Calculated properties

## MgScZr2 (space group P4mm)
HSE03 results
electronic DOS in a window of about ±0.2 eV centered on the Fermi energy: 0.979 states/eV per atom
average electron speed at the Fermi level: 2.148 10⁵ m/s

## Zr3RuO, (110) film, about 9 Å thick (on the ordered crystal's own axes), with Ti for the outermost Zr
GGA-PBEsol results
electronic DOS in a window of about ±0.2 eV centered on the Fermi energy: 0.812 states/eV per atom

## PtNi3(100) slab (space group I4/mmm), slab thickness = 7.2 Å
HSE06 results
remark: doubtful: the cells may be in different spin or electronic states, so their differences needn't come from the stated change
electronic DOS in a window of about ±0.2 eV centered on the Fermi energy: 0.271 states/eV per atom
spin polarization ratio near the Fermi energy: -28.40 %
highest spin moment of any atom: 1.330 Bohr magnetons

## SrCu2As2(100) slab (space group P4/nmm), slab thickness = 10.6 Å
HSE06 results
electronic DOS in a window of about ±0.2 eV centered on the Fermi energy: 0.255 states/eV per atom